First-principles data

With hybrid DFT (HSE06), we obtain for NbHgMgTlO6 [R3, #146] a calculated least direct gap of 2.56 eV and a calculated band gap with spin-orbit coupling of 2.51 eV. With r²SCAN+rVV10, we obtain for a (110)-oriented surface of AlCd2LiTe4 [Pmn21, #31] a semilocal ionisation energy of 5.66 eV and a semilocal electron affinity of 3.54 eV. Calculations on anatase hafnium(IV) oxide (spin-unpolarized) with r²SCAN+U yield a formation energy of -3.87 eV per atom. When HfO2 (phase not stated) is measured, the formation enthalpy is -271.5 kcal/mol, or -3.924 eV/atom (298 K). Calculations on Zn3La5P3O5Br2 [P4/nmm, #129] with r²SCAN+rVV10 yield a shear modulus of 40 GPa and a Young's modulus of 98 GPa. Calculations on a (0001)-oriented surface of Ga2Mo3N2 [P-6m2, #187] with RPBE yield an adsorption energy of H by RPBE of -0.06 eV. Calculations on a (010)-oriented surface of Sn23Sr7Sb2O32 [P1, #1] with DFT (r2SCAN) (remark: may be polar) yield a surface energy of 0.35 J/m². Calculations on GaTi36O18 [P3m1] with r²SCAN, with faces that a learned potential relaxed and DFT didn't yield a formation energy of a 5 nm particle, from slabs that a learned potential relaxed and DFT didn't of -1.766 eV per atom. Calculations on PdY2BaO5 [P4/mbm, #127] with r²SCAN+rVV10 yield a formation energy of -3.03 eV per atom. With r²SCAN+rVV10, we obtain for the (001) surface of La2Pa [I4/mmm] a surface energy of 0.79 J/m². Calculations on a (110)-oriented surface of Lu2Ge2O7 (lutetium digermanate) [C2/m, #12] with DFT (r2SCAN) yield an ionization energy of 7.09 eV. With r²SCANh, we obtain for BiGa7In6P14 [R3, #146] a formation energy of -0.35 eV per atom. With DFT (r2SCAN), we obtain for a (001)-oriented surface of AlScCa3SiS8 [Pc, #7] a surface energy of 0.65 J/m².